Calculated properties

We ran r2SCAN on the (311) surface of cubic Zr2C (Fd-3m) and found that its surface energy is 2.2 J/m2.
We ran r2SCAN on a (112̄3) slab of Ta₃BeB₅ (R32, No. 155) and found that its surface energy is 2.2 J/m2.
We ran r2SCAN on the (010) surface of SrNb2Se4 (Pbcm) and found that its surface energy is 0.8 J/m2.
We ran r2SCAN+rVV10 on the (101) surface of Sr2CaF6 (I4/mmm) and found that its surface energy is 0.7 J/m2.
We ran r2SCAN on the (100) surface of Se8S (C2) and found that its surface energy is 0.1 J/m2.
We ran r2SCAN+rVV10 on a (100) slab of (N₂O)(SO₂F₂)₂ (P1, No. 1) and found that its surface energy is 0.1 J/m2.
We ran PBEsol on a (131) slab of K₂Pt₈P (Amm2, No. 38) and found that its surface energy is 1.3 J/m2.
When a (121) slab of Ba₂AuO₃ (Immm, No. 71) is calculated with r2SCAN+rVV10, the surface energy is 0.7 J/m2.
We ran r2SCAN on a (101̄7) slab of Hf₃Hg₂N₂ (R3̄m, No. 166) and found that its surface energy is 1.1 J/m2.
When a (202̄1) slab of ZrOsP (P6̄2m, No. 189) is calculated with r2SCAN, the surface energy is 1.9 J/m2.
We ran r2SCAN+rVV10 on a (101̄7) slab of Mg₁₀Sb₂Te₇ (R3̄m, No. 166) and found that its surface energy is 0.6 J/m2.
We ran r2SCAN on a (101) slab of AcNbO₄ (I4₁/a, No. 88) and found that its surface energy is 1.0 J/m2.
When a (101̄1) slab of Ir₃B (P6₃/mmc, No. 194) is calculated with r2SCAN, the surface energy is 2.3 J/m2.
When the (111) surface of B2 CoAl (Pm-3m) is calculated with r2SCAN, the surface energy is 2.6 J/m2.
When a (001) slab of KAgAl₃ (I4mm, No. 107) is calculated with r2SCAN, the surface energy is 0.6 J/m2.
When a (100) slab of NaMgCuSi (Pmn2₁, No. 31) is calculated with r2SCAN, the surface energy is 0.4 J/m2.